First-principles data

According to r²SCAN, a Ga atom (bonded to 4 O; 3.55 Å from the defect) at an O vacancy (charge +2; the missing O was bonded to 2 In and 1 Ga; nearest metals Ga at 2.2 Å, In at 2.5 Å, Ga at 2.5 Å, In at 2.9 Å and In at 3.5 Å) in indium gallium oxide (amorphous, 1 In per 2 Ga) (remark: such values missed their lab check; a learned potential made the glass) has a nuclear quadrupole coupling constant C_Q of ⁷¹Ga of 18.4 MHz and an asymmetry η$_Q$ of the quadrupole coupling tensor of 0.61.
According to r²SCAN, a Ga atom (bonded to 5 O; to 6 O without the defect; 3.30 Å from the defect) at an O vacancy (charge 0; the missing O was bonded to 3 Ga; nearest metals Ga at 1.4 Å, Ga at 1.6 Å, Ga at 2.6 Å, Ga at 3.3 Å and Ga at 3.3 Å) in gallium zinc oxide (amorphous, 5 Ga per 1 Zn) (remark: such values missed their lab check; a learned potential made the glass; includes a lasting rearrangement of the glass; the sign means little, as η is near 1) has a nuclear quadrupole coupling constant C_Q of ⁷¹Ga of 21.5 MHz and an asymmetry η$_Q$ of the quadrupole coupling tensor of 0.95.
At the r²SCAN level, a Ga atom (bonded to 4 O; 3.55 Å from the defect) at an O vacancy holding one H (charge -1; as H on metal; the missing O was bonded to 3 Ga; nearest metals Ga at 1.8 Å, Ga at 1.8 Å, Ga at 2.6 Å, Ga at 3.4 Å and Ga at 3.5 Å) in amorphous In-Ga oxide (In:Ga = 1:5) (remark: such values missed their lab check; a learned potential made the glass; metals trap two of the electrons, and in HSE06 such forms are almost never as stable as charge +1; includes a lasting rearrangement of the glass) shows a nuclear quadrupole coupling constant C_Q of ⁷¹Ga of 17.7 MHz and an asymmetry η$_Q$ of the quadrupole coupling tensor of 0.52.
At the r²SCAN level, a Ga atom (bonded to 4 O; 3.34 Å from the defect) at an O vacancy holding one H (charge -1; as H on metal; the missing O was bonded to 2 Ga and 1 Zn; nearest metals Ga at 1.8 Å, Ga at 1.9 Å, Ga at 3.1 Å, Ga at 3.1 Å and Zn at 3.3 Å) in gallium zinc oxide (amorphous, 2 Ga per 1 Zn) (remark: such values missed their lab check; a learned potential made the glass; metals trap two of the electrons) shows a nuclear quadrupole coupling constant C_Q of ⁷¹Ga of -6.1 MHz and an asymmetry η$_Q$ of the quadrupole coupling tensor of 0.89.
At the LAK on r²SCAN geometries level, a Ga atom (bonded to 5 O; 4.00 Å from the defect) at interstitial H (charge +1; as a hydroxyl; nearest metals Ga at 2.4 Å, Ga at 2.5 Å, Ga at 2.7 Å, Ga at 3.0 Å and Ga at 3.5 Å) in amorphous form of Ga$_2$O$_3$ (remark: such values missed their lab check; a learned potential made the glass; includes a lasting rearrangement of the glass) shows a nuclear quadrupole coupling constant C_Q of ⁷¹Ga of -22.4 MHz.